{"formula": "the reaction Ru(CH2CHCHCH2)(PhEt)* → Ru(CH2CHCHCH2)* + PhEt* on Ru(0001) precovered with 1.3 PhEt per nm²", "case": "1.59 nm² cell, PhEt: ethylbenzene", "xc": "RPBE//rev-vdW-DF2", "remark": "an earlier saddle may be higher; the reactant is unbound in this method, so this means little", "activation energy from the adsorbed reactant [eV]": 0.06}
{"formula": "scission of surface-bound MoO2(CH3)I into surface-bound MoO2I and CH3 on Mo(321)", "xc": "optB88-vdW//rev-vdW-DF2", "remark": "the same calculation in rev-vdW-DF2 missed its lab check; only an estimate, as no saddle converged", "activation energy from the adsorbed reactant [eV]": 0.66}